First-principles data

Compound  Symmetry  Case  Theory  Result  experiment
Bi2CsF7  Cmmm  -  HSE06 hybrid DFT  cell volume per atom 19.9 Å^3/atom  -
Cd2Ir  Fm-3m  -  HISS+SOC  electronic density of states near the Fermi level (within about 0.2 eV) 0.348 states/eV per atom; average band velocity magnitude at EF 6.533 10⁵ m/s  -
InAlP2  P3m1  -1.5% uniaxial strain along [0001]  M08-SO  computed minimum direct band gap 4.318 eV  Al0.5In0.5P (alloy, F-43m): smallest direct gap 2.61 eV (film, 6e+17 carriers per cm³, p-type cladding layer in laser structure, photoreflectance)
ZnBeSe2  Pmc2_1  -  r²SCAN+SOC  cell volume per atom 19.8 Å^3/atom  -